r2SCAN+rVV10 gives AgSO3 [P321] a theoretical density of 4.33 g/cc, a ΔE vs. competing phases of 55 meV per atom and an atomisation energy per atom of 3.97 eV per atom.

r2SCAN predicts that Cs2Ni3BC13Te4 [P-6] has a theoretical density of 4.23 g/cc, a ΔE vs. competing phases of 58 meV per atom, an atomisation energy per atom of 5.83 eV per atom and a DOS at the Fermi level of 0.20 per eV per atom.

r2SCAN+U gives monoclinic IrO32Ti15 [C2, monoclinic] a theoretical density of 4.27 g/cc and a ΔE vs. competing phases of 37 meV per atom.

r2SCAN gives Co18Ni14IrCu11 [R-3m] a theoretical density of 9.60 g/cc, a ΔE vs. competing phases of 28 meV per atom, an atomisation energy per atom of 4.54 eV per atom and a DOS at the Fermi level of 0.67 per eV per atom.

r2SCAN predicts that monoclinic Dy2O4 [C2/m, monoclinic] has a theoretical density of 8.44 g/cc and a ΔE vs. competing phases of -11 meV per atom.

r2SCAN+rVV10 predicts that monoclinic CdGa4Sb4Te4Zn3 [Pm, monoclinic] has a theoretical density of 5.67 g/cc, a ΔE vs. competing phases of 18 meV per atom and an atomisation energy per atom of 2.83 eV per atom.

r2SCAN gives monoclinic CoNi3Pt2 [C2/m, monoclinic] a theoretical density of 13.81 g/cc, an atomisation energy per atom of 5.08 eV per atom and a DOS at the Fermi level of 0.697 per eV per atom.

r2SCAN gives Li5V4B10F2 [R-3m] a theoretical density of 3.26 g/cc, a ΔE vs. competing phases of 27 meV per atom, an atomisation energy per atom of 5.37 eV per atom and a DOS at the Fermi level of 0.26 per eV per atom.

r2SCAN+rVV10 predicts that orthorhombic Hg8Pd20Ta11 [Pmmn, orthorhombic] has a theoretical density of 14.17 g/cc, a ΔE vs. competing phases of 22 meV per atom, an atomisation energy per atom of 5.12 eV per atom and a DOS at the Fermi level of 0.53 per eV per atom.

r2SCAN predicts that Ru2Nb3O10 [P42/mnm] has a theoretical density of 6.29 g/cc, a ΔE vs. competing phases of 15 meV per atom, an atomisation energy per atom of 6.32 eV per atom and a DOS at the Fermi level of 0.20 per eV per atom.

r2SCAN predicts that hexagonal Hf3NSi3Ta2 [P6_3/mcm, hexagonal] has a theoretical density of 12.00 g/cc, a ΔE vs. competing phases of -19 meV per atom, an atomisation energy per atom of 7.06 eV per atom and a DOS at the Fermi level of 0.49 per eV per atom.

r2SCAN predicts that monoclinic AlAs2Ca2LiSe [P2/m, monoclinic] has a theoretical density of 3.61 g/cc, a ΔE vs. competing phases of -31 meV per atom and an atomisation energy per atom of 3.93 eV per atom.